Computed values

| compound | space group | system | functional | Voronoi spin population of the atom [electrons] |
|---|---|---|---|---|
| monoclinic HfO2 | P21/c, No. 14 | zirconium incorporated on the hafnium sublattice neighboring tungsten incorporated on the hafnium sublattice, charge +1, spin 1/2, about C1 symmetry, nucleus: Zr with 7 O at 2.04 to 2.29 Å, part of the defect, 3.45 Å from the atom with the most spin | PBEsol on HSE06 geometries | 0.002 |